formula  case  theory  remark  result
SiO₂(101) (α-cristobalite, single SiOH: 4.9 nm⁻²)  N atom (in C7H12HfNO; bonded to 2 C and Hf) of the adsorbed product of the step O-Hf(C5H5)(NMe2)2* + H2O → O-Hf(C5H5)(NMe2)(OH)* + HNMe2 (earlier: HfCp(NMe2)3 binds at O-H and loses NMe2 as HNMe2), θ = 0.61 nm⁻²  r2SCAN ΔSCF on r2SCAN+rVV10 geometries  not checked against measurements; the product may have lower forms  N 1s core-level shift relative to N bonded to 2 C and one Hf in gas-phase CpHf(NMe2)3 0.50 eV; N 1s XPS binding energy shift due to initial-state effects, relative to N attached to 2 C and Hf in HfCp(NMe2)3 precursor vapor 0.98 eV; N 1s XPS shift, final-state part (ref. N bonded to 2 C and 1 Hf in HfCp(NMe2)3 gas) -0.48 eV
reduced-density amorphous InGaZnO₄ (ρ = 4.75 g cm⁻³)  Ga atom (bonded to 4 O; 2.92 Å from the defect) at interstitial H (charge -1; as a hydroxyl; nearest metals Zn at 2.5 Å, In at 2.7 Å, In at 2.7 Å, Ga at 2.9 Å and Ga at 3.6 Å)  LAK on r2SCAN geometries  such values missed their lab check; a learned potential made the glass; it may ionize in a larger cell; metals trap two of the electrons, and in HSE06 such forms are almost never as stable as charge +1  ⁷¹Ga quadrupole coupling C_Q (eQV_zz/h) 23.3 MHz
wurtzite AlN  point defect V_N, spin magnetic moments of 1 and 0 μB in charge states 0 and -1, respectively  DFT (r2SCAN)  the spin is unsure; a lower electronic state was found; such values missed their lab check  ΔE_rel at q = 0, initial geometry q = -1 0.83 eV; electron–phonon coupling strength (Huang–Rhys factor) in charge state 0, from the geometry of charge state -1 15; effective vibrational quantum ħΩ at charge 0 along the generalized coordinate Q between charge states 0 and -1 48 meV; ΔE_rel at q = -1, initial geometry q = 0 0.80 eV; electron–phonon coupling strength (Huang–Rhys factor) in charge state -1, from the geometry of charge state 0 14; effective vibrational quantum ħΩ at charge -1 along the generalized coordinate Q between charge states 0 and -1 50 meV
slab model of the orthorhombic Pca21 HfO₂ (010) surface (free-standing, 6 cation layers)  polar direction c, strained +3% along both in-plane directions, no surface passivation  PBEsol on r2SCAN+rVV10 geometries  not checked against measurements; it may have no barrier to the lower form; only metastable  E_surf (mean of both faces, relative to the equally strained crystal) 1.75 J/m^2; energy above the unstrained bulk P21/c phase 637.8 meV per cation; absolute difference in E_vac between the top and bottom surfaces 0.00 eV
bare Ru(0001) slab  reaction Ru(C6H6)(chd) → C12H13Ru* + H* (by C-H scission; Ru(C6H6)(chd) = (benzene)(1,3-cyclohexadiene)ruthenium), 1.01 nm² surface unit cell, gas-phase pressure of 10 Pa  transition-state theory on rev-vdW-DF2//r2SCAN+rVV10  this method missed its lab check on sticking probabilities; crowded by its periodic images; the adsorbed molecule has a nearly broken bond  Arrhenius activation energy for reaction from the adsorbed state (250 °C) 0.72 eV; decadic logarithm of the rate coefficient in s⁻¹ for reaction out of the adsorbed state at 250 °C 7.8